First-principles data

DFT-HSE06 gives N on O's site next to interstitial Cu in monoclinic HfO2 [P21/c] a binding energy (positive if they attract) (Fermi level at mid-gap) of 0.83 eV and a binding energy (positive if they attract) (between neutral defects) of 4.25 eV.